Relaxed structures from a DFT study of TaH3(NH3)Cp2 adsorbed on N-terminated ε-TaN(10-11)

They can include metastable forms and reference structures, such as a clean host or a free molecule. Learned potentials proposed many of the starting structures, and made any amorphous part.

A slab (C10H16N85Ta85), relaxed in rev-vdW-DF2 with the first 98 atoms held:
196
Lattice="14.9646 0 0 -5.2147 13.088 0 0 0 27.5" pbc="T T F"
N 11.251 1.442 6
N 1.955 3.312 6
N 7.623 5.182 6
N -1.673 7.051 6
N 3.996 8.921 6
N 9.664 10.791 6
N 0.368 12.661 6
Ta 7.607 0.112 6.553
Ta 13.276 1.981 6.553
Ta 3.98 3.851 6.553
Ta 9.648 5.721 6.553
Ta 0.352 7.59 6.553
Ta 6.02 9.46 6.553
Ta -3.276 11.33 6.553
N 3.023 0.073 6.961
Ta 1.599 1.541 6.961
N 8.692 1.943 6.961
Ta 7.267 3.411 6.961
N -0.604 3.812 6.961
Ta -2.029 5.281 6.961
N 5.064 5.682 6.961
Ta 3.64 7.15 6.961
N 10.732 7.552 6.961
Ta 9.308 9.02 6.961
N 1.436 9.422 6.961
Ta 0.012 10.89 6.961
N 7.105 11.291 6.961
Ta 5.68 12.76 6.961
Ta 4.886 1.101 7.369
Ta 10.555 2.971 7.369
Ta 1.259 4.841 7.369
Ta 6.927 6.711 7.369
Ta -2.369 8.58 7.369
Ta 3.3 10.45 7.369
Ta 8.968 12.32 7.369
N -0.182 1.239 7.922
N 5.487 3.109 7.922
N 11.155 4.979 7.922
N 1.859 6.848 7.922
N 7.527 8.718 7.922
N -1.769 10.588 7.922
N 3.9 12.457 7.922
N 6.716 0.673 8.447
N 12.385 2.542 8.447
N 3.089 4.412 8.447
N 8.757 6.282 8.447
N -0.539 8.151 8.447
N 5.129 10.021 8.447
N -4.167 11.891 8.447
Ta 8.741 1.212 9
Ta -0.555 3.081 9
Ta 5.113 4.951 9
Ta 10.782 6.821 9
Ta 1.486 8.69 9
Ta 7.154 10.56 9
Ta -2.142 12.43 9
Ta 12.029 0.772 9.408
N 4.157 1.173 9.408
Ta 2.733 2.641 9.408
N 9.826 3.043 9.408
Ta 8.401 4.511 9.408
N 0.529 4.912 9.408
Ta -0.895 6.381 9.408
N 6.198 6.782 9.408
Ta 4.773 8.251 9.408
N -3.098 8.652 9.408
Ta 10.442 10.12 9.408
N 2.57 10.521 9.408
Ta 1.146 11.99 9.408
N 8.239 12.391 9.408
Ta 0.352 0.332 9.816
Ta 6.02 2.201 9.816
Ta 11.689 4.071 9.816
Ta 2.393 5.941 9.816
Ta 8.061 7.811 9.816
Ta -1.235 9.68 9.816
Ta 4.433 11.55 9.816
N 10.248 0.469 10.369
N 0.952 2.339 10.369
N 6.62 4.209 10.369
N 12.289 6.078 10.369
N 2.993 7.948 10.369
N 8.661 9.818 10.369
N -0.635 11.688 10.369
N 7.85 1.772 10.894
N -1.446 3.642 10.894
N 4.223 5.512 10.894
N 9.891 7.382 10.894
N 0.595 9.251 10.894
N 6.263 11.121 10.894
N -3.033 12.991 10.894
Ta 4.206 0.442 11.447
Ta 9.875 2.312 11.447
Ta 0.579 4.181 11.447
Ta 6.247 6.051 11.447
Ta -3.049 7.921 11.447
Ta 2.619 9.79 11.447
Ta 8.288 11.66 11.447
Ta 9.551 5.609 11.847
Ta 0.25 7.474 11.846
N 7.33 7.874 11.847
N 14.591 0.395 11.857
Ta 13.18 1.867 11.853
N 5.294 2.277 11.854
Ta 3.872 3.743 11.853
N 10.96 4.133 11.854
N 1.673 6.011 11.864
Ta 5.913 9.343 11.851
N -1.96 9.743 11.859
Ta -3.373 11.213 11.851
N 3.711 11.608 11.854
Ta 2.299 13.082 11.852
Ta 1.485 1.428 12.266
Ta 7.171 3.311 12.265
Ta 12.824 5.166 12.266
Ta 3.535 7.046 12.274
Ta 9.192 8.909 12.269
Ta -0.102 10.778 12.265
Ta 5.567 12.65 12.261
N 11.392 1.576 12.793
N 2.088 3.443 12.801
N 7.767 5.323 12.793
N -1.533 7.182 12.796
N 4.124 9.044 12.803
N 9.806 10.926 12.795
N 0.508 12.793 12.792
N 3.306 0.962 13.331
N -0.324 4.697 13.33
N 11.014 8.444 13.333
N 1.714 10.309 13.331
N 7.383 12.185 13.318
N 8.978 2.836 13.391
N 5.374 6.566 13.389
Ta 5.372 1.612 13.92
Ta 11.064 3.458 13.927
Ta 1.733 5.34 13.939
Ta 7.472 7.189 13.909
Ta -1.882 9.076 13.937
Ta 3.804 10.921 13.924
Ta 9.459 12.822 13.934
N 6.393 3.42 14.234
Ta 6.981 10.395 14.236
Ta 8.572 1.008 14.252
N 0.762 1.545 14.327
Ta -0.73 2.905 14.277
Ta 4.921 4.761 14.317
N 12.11 5.271 14.325
Ta 10.625 6.635 14.256
N 2.766 7.152 14.272
Ta 1.294 8.518 14.261
N 8.478 9.037 14.328
N -0.827 10.9 14.321
Ta -2.321 12.252 14.271
N 4.862 12.752 14.316
Ta 11.955 0.732 14.593
Ta 2.652 2.604 14.594
Ta -0.973 6.344 14.6
Ta 10.366 10.095 14.6
Ta 1.074 11.957 14.59
Ta 8.263 4.47 14.72
Ta 4.672 8.129 14.706
N 6.814 0.691 15.138
N 8.888 6.325 15.137
N 5.247 10.051 15.1
N 12.477 2.561 15.156
N 3.118 4.422 15.212
N -0.447 8.17 15.163
N -4.073 11.914 15.161
H 6.341 7.67 15.737
H 4.936 6.123 15.806
H 4.025 7.94 16.49
H 6.507 2.312 16.746
C 7.548 4.325 16.815
H 8.627 3.981 16.944
H 3.241 5.368 16.978
C 6.56 3.304 17.189
H 5.422 10.072 17.221
Ta 5.396 7.058 17.424
C 7.234 5.507 17.697
N 3.43 5.965 17.816
H 2.622 6.589 17.903
H 7.809 8.973 17.876
H 8.077 6.12 18.016
C 5.596 9.332 17.996
C 5.704 3.793 18.126
C 6.853 8.765 18.355
H 4.856 3.245 18.542
C 6.121 5.132 18.545
H 3.44 5.339 18.624
C 4.595 8.742 18.834
H 3.537 8.994 18.825
C 6.636 7.853 19.411
H 6.046 5.375 19.608
C 5.248 7.824 19.708
H 7.393 7.228 19.874
H 4.774 7.204 20.465

A slab (C10H16N85Ta85), relaxed in rev-vdW-DF2 with the first 98 atoms held:
196
Lattice="14.9646 0 0 -5.2147 13.088 0 0 0 27.5" pbc="T T F"
N 11.251 1.442 6
N 1.955 3.312 6
N 7.623 5.182 6
N -1.673 7.051 6
N 3.996 8.921 6
N 9.664 10.791 6
N 0.368 12.661 6
Ta 7.607 0.112 6.553
Ta 13.276 1.981 6.553
Ta 3.98 3.851 6.553
Ta 9.648 5.721 6.553
Ta 0.352 7.59 6.553
Ta 6.02 9.46 6.553
Ta -3.276 11.33 6.553
N 3.023 0.073 6.961
Ta 1.599 1.541 6.961
N 8.692 1.943 6.961
Ta 7.267 3.411 6.961
N -0.604 3.812 6.961
Ta -2.029 5.281 6.961
N 5.064 5.682 6.961
Ta 3.64 7.15 6.961
N 10.732 7.552 6.961
Ta 9.308 9.02 6.961
N 1.436 9.422 6.961
Ta 0.012 10.89 6.961
N 7.105 11.291 6.961
Ta 5.68 12.76 6.961
Ta 4.886 1.101 7.369
Ta 10.555 2.971 7.369
Ta 1.259 4.841 7.369
Ta 6.927 6.711 7.369
Ta -2.369 8.58 7.369
Ta 3.3 10.45 7.369
Ta 8.968 12.32 7.369
N -0.182 1.239 7.922
N 5.487 3.109 7.922
N 11.155 4.979 7.922
N 1.859 6.848 7.922
N 7.527 8.718 7.922
N -1.769 10.588 7.922
N 3.9 12.457 7.922
N 6.716 0.673 8.447
N 12.385 2.542 8.447
N 3.089 4.412 8.447
N 8.757 6.282 8.447
N -0.539 8.151 8.447
N 5.129 10.021 8.447
N -4.167 11.891 8.447
Ta 8.741 1.212 9
Ta -0.555 3.081 9
Ta 5.113 4.951 9
Ta 10.782 6.821 9
Ta 1.486 8.69 9
Ta 7.154 10.56 9
Ta -2.142 12.43 9
Ta 12.029 0.772 9.408
N 4.157 1.173 9.408
Ta 2.733 2.641 9.408
N 9.826 3.043 9.408
Ta 8.401 4.511 9.408
N 0.529 4.912 9.408
Ta -0.895 6.381 9.408
N 6.198 6.782 9.408
Ta 4.773 8.251 9.408
N -3.098 8.652 9.408
Ta 10.442 10.12 9.408
N 2.57 10.521 9.408
Ta 1.146 11.99 9.408
N 8.239 12.391 9.408
Ta 0.352 0.332 9.816
Ta 6.02 2.201 9.816
Ta 11.689 4.071 9.816
Ta 2.393 5.941 9.816
Ta 8.061 7.811 9.816
Ta -1.235 9.68 9.816
Ta 4.433 11.55 9.816
N 10.248 0.469 10.369
N 0.952 2.339 10.369
N 6.62 4.209 10.369
N 12.289 6.078 10.369
N 2.993 7.948 10.369
N 8.661 9.818 10.369
N -0.635 11.688 10.369
N 7.85 1.772 10.894
N -1.446 3.642 10.894
N 4.223 5.512 10.894
N 9.891 7.382 10.894
N 0.595 9.251 10.894
N 6.263 11.121 10.894
N -3.033 12.991 10.894
Ta 4.206 0.442 11.447
Ta 9.875 2.312 11.447
Ta 0.579 4.181 11.447
Ta 6.247 6.051 11.447
Ta -3.049 7.921 11.447
Ta 2.619 9.79 11.447
Ta 8.288 11.66 11.447
Ta 13.166 1.864 11.838
Ta 9.544 5.611 11.85
Ta 5.915 9.344 11.845
Ta 2.302 13.082 11.848
N 14.589 0.401 11.851
N 5.296 2.264 11.851
Ta 3.875 3.731 11.857
N 10.96 4.142 11.856
N 1.674 5.999 11.859
Ta 0.263 7.476 11.851
N 7.341 7.884 11.859
N -1.975 9.752 11.86
Ta -3.393 11.223 11.88
N 3.71 11.609 11.857
Ta 1.48 1.435 12.259
Ta 7.156 3.299 12.266
Ta 12.821 5.178 12.269
Ta 3.529 7.032 12.264
Ta 9.207 8.927 12.285
Ta -0.106 10.774 12.267
Ta 5.565 12.649 12.265
N 11.385 1.578 12.793
N 2.088 3.439 12.8
N 7.76 5.311 12.792
N -1.523 7.198 12.796
N 4.133 9.047 12.794
N 9.795 10.925 12.848
N 0.518 12.788 12.781
N 3.319 0.95 13.313
N 8.973 2.832 13.334
N -0.323 4.706 13.315
N 5.342 6.558 13.33
N 1.721 10.309 13.331
N 7.376 12.181 13.326
N 11.042 8.454 13.386
Ta 5.387 1.594 13.919
Ta 11.039 3.486 13.936
Ta 1.765 5.315 13.933
Ta 7.404 7.211 13.928
Ta -1.847 9.083 13.928
Ta 3.786 10.944 13.934
Ta 9.435 12.824 13.923
N 0.707 1.573 14.249
Ta -0.763 2.916 14.246
Ta 8.56 1.035 14.272
N 6.436 3.425 14.323
Ta 4.929 4.76 14.274
N 12.109 5.306 14.335
Ta 10.601 6.652 14.299
N 2.816 7.134 14.324
Ta 1.338 8.505 14.264
N 8.409 9.02 14.274
Ta 6.947 10.389 14.256
N -0.791 10.888 14.316
N 4.839 12.77 14.322
Ta -2.276 12.302 14.35
Ta 11.947 0.741 14.592
Ta 2.69 2.544 14.62
Ta 8.331 4.485 14.591
Ta -0.924 6.33 14.583
Ta 4.693 8.209 14.594
Ta 1.059 11.96 14.586
Ta 10.308 9.976 14.738
N 6.802 0.694 15.164
N 12.458 2.571 15.159
N 3.186 4.39 15.166
N 8.797 6.308 15.166
N -0.399 8.15 15.158
N 5.21 10.035 15.164
N -4.166 12.028 15.272
H 2.645 0.83 15.735
H -1.94 11.846 16.177
C 10.926 8.195 16.302
C -3.071 9.357 16.28
H -2.007 9.114 16.397
H 14.459 0.815 16.476
H 11.261 7.17 16.539
C 9.695 8.704 16.843
H 0.473 2.094 16.856
H 8.769 8.13 16.853
Ta -3.315 12.657 17.141
N 0.218 1.14 17.153
C 9.85 10.034 17.175
H 4.919 0.177 17.33
C -3.633 10.386 17.316
H 9.036 10.667 17.524
H 3.347 2.262 17.924
C 4.074 0.149 18.014
H -0.242 1.204 18.064
H -4.703 12.162 18.113
C 3.244 1.257 18.329
H -3.307 10.06 18.331
H -1.184 11.113 18.732
C -1.605 12.114 18.759
C 2.273 0.821 19.266
C -2.72 12.533 19.53
H 1.483 1.429 19.7
H -3.311 11.908 20.192

A slab (C10H16N85Ta85), relaxed in rev-vdW-DF2 with the first 98 atoms held:
196
Lattice="14.9646 0 0 -5.2147 13.088 0 0 0 27.5" pbc="T T F"
N 11.251 1.442 6
N 1.955 3.312 6
N 7.623 5.182 6
N -1.673 7.051 6
N 3.996 8.921 6
N 9.664 10.791 6
N 0.368 12.661 6
Ta 7.607 0.112 6.553
Ta 13.276 1.981 6.553
Ta 3.98 3.851 6.553
Ta 9.648 5.721 6.553
Ta 0.352 7.59 6.553
Ta 6.02 9.46 6.553
Ta -3.276 11.33 6.553
N 3.023 0.073 6.961
Ta 1.599 1.541 6.961
N 8.692 1.943 6.961
Ta 7.267 3.411 6.961
N -0.604 3.812 6.961
Ta -2.029 5.281 6.961
N 5.064 5.682 6.961
Ta 3.64 7.15 6.961
N 10.732 7.552 6.961
Ta 9.308 9.02 6.961
N 1.436 9.422 6.961
Ta 0.012 10.89 6.961
N 7.105 11.291 6.961
Ta 5.68 12.76 6.961
Ta 4.886 1.101 7.369
Ta 10.555 2.971 7.369
Ta 1.259 4.841 7.369
Ta 6.927 6.711 7.369
Ta -2.369 8.58 7.369
Ta 3.3 10.45 7.369
Ta 8.968 12.32 7.369
N -0.182 1.239 7.922
N 5.487 3.109 7.922
N 11.155 4.979 7.922
N 1.859 6.848 7.922
N 7.527 8.718 7.922
N -1.769 10.588 7.922
N 3.9 12.457 7.922
N 6.716 0.673 8.447
N 12.385 2.542 8.447
N 3.089 4.412 8.447
N 8.757 6.282 8.447
N -0.539 8.151 8.447
N 5.129 10.021 8.447
N -4.167 11.891 8.447
Ta 8.741 1.212 9
Ta -0.555 3.081 9
Ta 5.113 4.951 9
Ta 10.782 6.821 9
Ta 1.486 8.69 9
Ta 7.154 10.56 9
Ta -2.142 12.43 9
Ta 12.029 0.772 9.408
N 4.157 1.173 9.408
Ta 2.733 2.641 9.408
N 9.826 3.043 9.408
Ta 8.401 4.511 9.408
N 0.529 4.912 9.408
Ta -0.895 6.381 9.408
N 6.198 6.782 9.408
Ta 4.773 8.251 9.408
N -3.098 8.652 9.408
Ta 10.442 10.12 9.408
N 2.57 10.521 9.408
Ta 1.146 11.99 9.408
N 8.239 12.391 9.408
Ta 0.352 0.332 9.816
Ta 6.02 2.201 9.816
Ta 11.689 4.071 9.816
Ta 2.393 5.941 9.816
Ta 8.061 7.811 9.816
Ta -1.235 9.68 9.816
Ta 4.433 11.55 9.816
N 10.248 0.469 10.369
N 0.952 2.339 10.369
N 6.62 4.209 10.369
N 12.289 6.078 10.369
N 2.993 7.948 10.369
N 8.661 9.818 10.369
N -0.635 11.688 10.369
N 7.85 1.772 10.894
N -1.446 3.642 10.894
N 4.223 5.512 10.894
N 9.891 7.382 10.894
N 0.595 9.251 10.894
N 6.263 11.121 10.894
N -3.033 12.991 10.894
Ta 4.206 0.442 11.447
Ta 9.875 2.312 11.447
Ta 0.579 4.181 11.447
Ta 6.247 6.051 11.447
Ta -3.049 7.921 11.447
Ta 2.619 9.79 11.447
Ta 8.288 11.66 11.447
Ta 5.913 9.349 11.841
N -1.968 9.737 11.848
Ta -3.379 11.214 11.842
Ta 2.289 13.084 11.847
N 14.583 0.393 11.859
Ta 13.165 1.863 11.856
N 5.295 2.265 11.86
Ta 3.882 3.735 11.851
N 10.966 4.13 11.855
Ta 9.555 5.608 11.855
N 1.668 6.005 11.859
Ta 0.255 7.477 11.853
N 7.342 7.888 11.858
N 3.711 11.62 11.865
Ta 1.476 1.435 12.269
Ta 7.151 3.297 12.263
Ta 12.819 5.166 12.263
Ta 3.527 7.04 12.267
Ta 9.22 8.921 12.274
Ta -0.095 10.772 12.263
Ta 5.569 12.656 12.27
N 11.373 1.57 12.796
N 2.095 3.448 12.796
N 7.759 5.31 12.789
N -1.532 7.178 12.787
N 4.135 9.057 12.798
N 9.823 10.922 12.829
N 0.507 12.789 12.801
N 3.306 0.989 13.31
N 8.967 2.836 13.328
N -0.33 4.695 13.315
N 5.343 6.567 13.324
N 1.723 10.303 13.328
N 7.408 12.209 13.354
N 11.037 8.443 13.452
Ta 5.37 1.599 13.939
Ta 11.049 3.448 13.936
Ta 1.747 5.343 13.934
Ta 7.392 7.215 13.92
Ta -1.832 9.045 13.909
Ta 3.777 10.944 13.941
Ta 9.524 12.774 13.936
N 8.419 9.023 14.211
Ta -2.232 12.261 14.212
Ta 8.544 1.046 14.262
N 0.756 1.561 14.33
Ta -0.751 2.916 14.251
N 6.425 3.418 14.323
Ta 4.931 4.772 14.271
N 12.112 5.277 14.319
Ta 10.587 6.6 14.263
N 2.805 7.159 14.326
Ta 1.319 8.516 14.283
Ta 6.985 10.4 14.266
N -0.793 10.857 14.329
N 4.792 12.76 14.281
Ta 2.659 2.613 14.6
Ta 8.317 4.474 14.587
Ta -0.956 6.326 14.588
Ta 4.71 8.218 14.594
Ta 1.077 11.949 14.604
Ta 11.875 0.66 14.7
Ta 10.279 10.011 14.865
N -3.936 11.941 15.022
N 12.473 2.578 15.132
N 8.805 6.296 15.148
N 6.806 0.687 15.166
N 3.178 4.433 15.161
N -0.451 8.16 15.166
N 5.2 10.034 15.199
H 13.542 0.425 15.621
H 6.957 11.795 15.619
H 9.554 12.553 16.244
H 11.629 0.277 16.612
H 10.472 7.311 16.743
H 8.177 8.609 16.719
C 10.369 8.396 16.754
C 9.139 9.099 16.865
C -3.534 9.346 16.925
H -2.471 9.12 16.994
H 5.912 10.494 17.009
C 9.363 10.505 17.09
Ta 8.016 12.386 17.092
C -4.156 10.594 17.169
H 13.708 2.287 17.295
H -3.604 11.513 17.335
H 0.932 0.729 17.732
N 6.479 10.826 17.823
C 13.772 1.426 17.959
C -0.053 0.59 18.174
H 6.925 10.004 18.242
H 5.815 11.203 18.506
C 12.706 0.938 18.77
H 11.707 1.363 18.822
C 9.324 12.67 19.111
H 9.958 11.867 19.473
C 7.967 12.888 19.471
H 7.395 12.277 20.166

A slab (C10H16N85Ta85), relaxed in rev-vdW-DF2 with the first 98 atoms held:
196
Lattice="14.9646 0 0 -5.2147 13.088 0 0 0 27.5" pbc="T T F"
N 11.251 1.442 6
N 1.955 3.312 6
N 7.623 5.182 6
N -1.673 7.051 6
N 3.996 8.921 6
N 9.664 10.791 6
N 0.368 12.661 6
Ta 7.607 0.112 6.553
Ta 13.276 1.981 6.553
Ta 3.98 3.851 6.553
Ta 9.648 5.721 6.553
Ta 0.352 7.59 6.553
Ta 6.02 9.46 6.553
Ta -3.276 11.33 6.553
N 3.023 0.073 6.961
Ta 1.599 1.541 6.961
N 8.692 1.943 6.961
Ta 7.267 3.411 6.961
N -0.604 3.812 6.961
Ta -2.029 5.281 6.961
N 5.064 5.682 6.961
Ta 3.64 7.15 6.961
N 10.732 7.552 6.961
Ta 9.308 9.02 6.961
N 1.436 9.422 6.961
Ta 0.012 10.89 6.961
N 7.105 11.291 6.961
Ta 5.68 12.76 6.961
Ta 4.886 1.101 7.369
Ta 10.555 2.971 7.369
Ta 1.259 4.841 7.369
Ta 6.927 6.711 7.369
Ta -2.369 8.58 7.369
Ta 3.3 10.45 7.369
Ta 8.968 12.32 7.369
N -0.182 1.239 7.922
N 5.487 3.109 7.922
N 11.155 4.979 7.922
N 1.859 6.848 7.922
N 7.527 8.718 7.922
N -1.769 10.588 7.922
N 3.9 12.457 7.922
N 6.716 0.673 8.447
N 12.385 2.542 8.447
N 3.089 4.412 8.447
N 8.757 6.282 8.447
N -0.539 8.151 8.447
N 5.129 10.021 8.447
N -4.167 11.891 8.447
Ta 8.741 1.212 9
Ta -0.555 3.081 9
Ta 5.113 4.951 9
Ta 10.782 6.821 9
Ta 1.486 8.69 9
Ta 7.154 10.56 9
Ta -2.142 12.43 9
Ta 12.029 0.772 9.408
N 4.157 1.173 9.408
Ta 2.733 2.641 9.408
N 9.826 3.043 9.408
Ta 8.401 4.511 9.408
N 0.529 4.912 9.408
Ta -0.895 6.381 9.408
N 6.198 6.782 9.408
Ta 4.773 8.251 9.408
N -3.098 8.652 9.408
Ta 10.442 10.12 9.408
N 2.57 10.521 9.408
Ta 1.146 11.99 9.408
N 8.239 12.391 9.408
Ta 0.352 0.332 9.816
Ta 6.02 2.201 9.816
Ta 11.689 4.071 9.816
Ta 2.393 5.941 9.816
Ta 8.061 7.811 9.816
Ta -1.235 9.68 9.816
Ta 4.433 11.55 9.816
N 10.248 0.469 10.369
N 0.952 2.339 10.369
N 6.62 4.209 10.369
N 12.289 6.078 10.369
N 2.993 7.948 10.369
N 8.661 9.818 10.369
N -0.635 11.688 10.369
N 7.85 1.772 10.894
N -1.446 3.642 10.894
N 4.223 5.512 10.894
N 9.891 7.382 10.894
N 0.595 9.251 10.894
N 6.263 11.121 10.894
N -3.033 12.991 10.894
Ta 4.206 0.442 11.447
Ta 9.875 2.312 11.447
Ta 0.579 4.181 11.447
Ta 6.247 6.051 11.447
Ta -3.049 7.921 11.447
Ta 2.619 9.79 11.447
Ta 8.288 11.66 11.447
Ta 9.542 5.605 11.845
Ta 5.93 9.343 11.849
Ta -3.384 11.212 11.841
N 14.588 0.4 11.857
Ta 13.173 1.872 11.852
N 5.3 2.261 11.858
Ta 3.889 3.736 11.852
N 10.969 4.146 11.86
N 1.654 6.01 11.858
Ta 0.238 7.483 11.876
N 7.338 7.87 11.857
N -1.962 9.748 11.856
N 3.71 11.612 11.852
Ta 2.289 13.08 11.857
Ta 1.484 1.435 12.269
Ta 7.156 3.292 12.265
Ta 12.836 5.189 12.287
Ta 3.524 7.033 12.263
Ta 9.194 8.909 12.263
Ta -0.109 10.786 12.258
Ta 5.568 12.647 12.266
N 11.387 1.573 12.792
N 2.103 3.455 12.796
N 7.761 5.308 12.794
N -1.537 7.189 12.846
N 4.145 9.049 12.781
N 9.797 10.925 12.79
N 0.499 12.789 12.798
N 3.304 0.964 13.318
N 8.968 2.815 13.332
N 5.352 6.568 13.331
N 11.007 8.446 13.324
N 1.728 10.307 13.306
N 7.384 12.181 13.334
N -0.295 4.71 13.396
Ta 5.386 1.58 13.933
Ta 11.028 3.474 13.927
Ta 1.782 5.34 13.924
Ta 7.417 7.204 13.932
Ta -1.878 9.087 13.934
Ta 3.793 10.941 13.921
Ta 9.45 12.832 13.939
Ta -2.356 12.261 14.249
Ta 8.551 1.018 14.278
N 0.771 1.561 14.336
Ta -0.741 2.903 14.289
N 6.44 3.398 14.325
Ta 4.958 4.765 14.267
N 12.032 5.284 14.268
Ta 10.578 6.657 14.255
N 2.849 7.132 14.306
Ta 1.382 8.563 14.342
N 8.466 9.03 14.321
Ta 6.972 10.385 14.276
N -0.882 10.921 14.261
N 4.847 12.773 14.326
Ta 11.956 0.746 14.591
Ta 2.697 2.591 14.585
Ta 8.322 4.471 14.595
Ta 4.688 8.216 14.584
Ta 10.353 10.09 14.59
Ta 1.087 11.896 14.613
Ta -1.03 6.253 14.739
N 6.801 0.652 15.168
N 12.426 2.57 15.164
N 3.215 4.413 15.16
N 8.84 6.297 15.163
N 5.213 10.042 15.171
N -4.096 11.911 15.163
N -0.479 8.285 15.254
H 1.024 10.162 15.706
H 1.802 8.151 16.182
C 0.521 5.686 16.349
C -0.431 4.527 16.374
H -0.106 3.488 16.535
H 1.586 5.475 16.492
H 12.365 4.422 16.825
C -1.688 5.02 16.827
H 3.161 9.764 16.948
H -1.32 11.549 17.006
C -1.578 6.382 17.093
Ta 0.432 8.938 17.145
H -2.645 9.222 17.203
C -0.106 6.731 17.333
H -2.437 6.981 17.392
H 2.421 11.126 17.425
N 2.438 10.113 17.593
C -1.113 10.756 17.722
C -1.825 9.535 17.848
H 1.525 8.083 18.23
H 0.163 6.395 18.361
H 2.765 9.95 18.55
C -0.091 10.768 18.708
C -1.236 8.793 18.907
H 0.609 11.584 18.875
H -1.554 7.821 19.266
C -0.155 9.552 19.439
H 0.474 9.263 20.275
